Within HSE, the (100) surface of Fe5Rh (C2/m) (17.2 Å film) is found to have a work function of 3.69 eV.
Within v2-sregTM, the (100) surface of YPt2Si (Pnma) (10.9 Å film) is found to have a work function of 4.81 eV.
The (110) surface of Zr2Ti2CrN5 (I4/mmm) (8.7 Å film) was studied in GGA-PBEsol, where its work function equals 2.72 eV.
A (010) slab of orthorhombic Ag₅Al (No. 65) (thickness t = 12.1 Å) was studied in r²SCAN, where its work function equals 4.13 eV.
Within HSE, a (010) slab of orthorhombic In₂Pd₂RhSnY₃ (No. 38) (thickness t = 13.2 Å) is found to have a work function of 3.54 eV.
The (110) surface of Ti2RuRh (Fm-3m) (6.5 Å film) was studied in HSE, where its work function equals 4.55 eV.
The (110) surface of YZr2Ga (Cmcm) (8.3 Å film) was studied in rMS-RPBEl, where its work function equals 2.97 eV.
A (110) slab of monoclinic Hf₂N₃Zr₂ (No. 12) (thickness t = 9.2 Å) was studied in r²SCAN, where its work function equals 3.44 eV.
Within GGA-PBEsol, the (001) surface of TiNb (P4/nmm) (6.4 Å film) is found to have a work function of 3.37 eV.
Within HSEsol, a slab cut parallel to the (11-20) plane of NSc₂Sn (~10 Å thick, indexed on the ordered crystal's axes) is found to have a work function of 3.05 eV.
Within HSE, a (110) slab of tetragonal BaIr₈P₄ (No. 87) (thickness t = 22.0 Å) is found to have a work function of 5.19 eV.
A (100) slab of orthorhombic PdRb₂Se₂ (No. 71) (thickness t = 5.7 Å) was studied in TASK, where its work function equals 2.63 eV.
A (100) slab of orthorhombic Co₃Ni (No. 59) (thickness t = 7.9 Å) was studied in r²SCAN, where its work function equals 4.92 eV.
A (0001) slab of hexagonal In₃ScTi₃ (No. 176) (thickness t = 4.7 Å) was studied in GGA-PBEsol, where its work function equals 4.20 eV.
A (110) slab of tetragonal CoNi₂Zn (No. 123) (thickness t = 5.3 Å) was studied in GGA-PBEsol, where its work function equals 4.83 eV.
A (110) slab of tetragonal Ag₃Cu₂ (No. 123) (thickness t = 8.0 Å) was studied in HSE, where its work function equals 4.17 eV.